{"formula": "Ti2PbBaO6", "sg": "Amm2, #38", "case": "uniaxially strained by +1.6% along [010]", "xc": "DFT-PBEsol", "computed band gap [eV]": 2.37}
{"formula": "Al5Ga3P6Sb2", "sg": "Cm", "case": "on the lattice of Al5Ga3As6Sb2", "xc": "DFT-HSE06", "computed band gap [eV]": 0.95}
{"formula": "Rb2VF4", "sg": "I4/mmm", "case": "spins parallel", "xc": "DFT (LDA)", "computed band gap [eV]": 0.27}
{"formula": "AlRh6Zr", "sg": "P4/mmm, #123", "case": "+2% isotropic strain within the (001) plane", "xc": "MS2", "computed band gap [eV]": 0.00}